DFT results

monoclinic Re3Ru [P21/m] by PET-OMat-S (machine-learned potential) -> volume per atom 14.8 Å3/atom
tetragonal Co2FeNi9 [P4/mmm], at 2 GPa by r2SCAN -> volume per atom 10.6 Å3/atom
tetragonal CsLiNaNiO2 [I-4m2] by PBEsol -> mean density of states in a window of roughly ±0.2 eV centred on EF 0.768 states/eV per atom, spin polarisation of the electronic states near the Fermi level -100 %, maximum local spin moment 0.751 μB
tetragonal Fe3NbTa2 [P4/mmm] by PBEsol+SOC -> mean density of states in a window of roughly ±0.2 eV centred on EF 0.828 states/eV per atom, maximum local spin moment 1.135 μB, largest single-atom μ_orb (magnitude) 0.036 μB
W2Ir3Co3 [P-6m2], +1.5% biaxial strain in the (11-20) plane, other dimensions held by PBEsol -> total magnetic moment per atom 0.20 μB/atom
orthorhombic CuFe2Zr3 [Cmmm] by EAM (force field) -> bulk modulus B 135 GPa
Hf2MoIn [P4/mmm] by PBEsol -> mean density of states in a window of roughly ±0.2 eV centred on EF 0.559 states/eV per atom, average vF 4.281 10⁵ m/s, G_VRH 59.24 GPa, Young's modulus (Voigt–Reuss–Hill average) 155.1 GPa, single-crystal elastic constant C11 225.8 GPa, single-crystal elastic constant C12 102.9 GPa
rhombohedral Ba3OS4Si [R3m] by HSE06 -> computed band gap 3.92 eV